First-principles data

reaction MoCp2Cl2* → MoCp2Cl* + Cl* on Mo(110) precovered with 11.4 Si per nm², 1.75 nm² surface supercell | harmonic transition-state theory on optB88-vdW//rev-vdW-DF2 (remark: the same calculation in rev-vdW-DF2 missed its lab check on clean surfaces' barriers; the surface itself rearranges; may be too fast, as any rise to the separated fragments isn't counted) | log10 of the forward rate constant in s⁻¹ at 200 °C 11.1 | log10 of the forward rate constant in s⁻¹ at 300 °C 11.5 | log10 of the forward rate constant in s⁻¹ at 400 °C 11.7
elementary step Ir(CH2CHCH2)(CO)3* → Ir(CO)3* + CH2CHCH2* on Ir(211) at an H precoverage of 5.5 nm⁻², 1.82 nm² surface supercell | harmonic transition-state theory on rev-vdW-DF2 (remark: this method missed its lab check on clean surfaces' barriers; an adsorbed state may be short-lived; it may split as it lands; the barrier may be far too high, as the path may not begin at the reactant's lowest pose; may be too fast, as any rise to the separated fragments isn't counted) | log10 of the forward rate constant in s⁻¹ at 200 °C 8.4 | log10 of the forward rate constant in s⁻¹ at 300 °C 9.1 | log10 of the forward rate constant in s⁻¹ at 400 °C 9.6
Rh(CH2CHCH2)(CO)2* → Rh(CO)2* + CH2CHCH2* on CO/Rh(111) (CO precoverage = 7.9 nm⁻²), 1.01 nm² surface supercell | harmonic transition-state theory on optB88-vdW//rev-vdW-DF2 (remark: the same calculation in rev-vdW-DF2 missed its lab check on clean surfaces' barriers; the barrier may be too high, as the path starts above the reactants' lowest state; the layer rearranges into a higher form than its reference, and a lower one may exist; a lower path may have been missed; may be too fast, as any rise to the separated fragments isn't counted) | log10 of the forward rate constant in s⁻¹ at 200 °C -5.4 | log10 of the forward rate constant in s⁻¹ at 300 °C -1.7 | log10 of the forward rate constant in s⁻¹ at 400 °C 1.0 | log10 of the probability of reaction per impinging gas molecule at 300 °C, provided the layer does not block it -3.1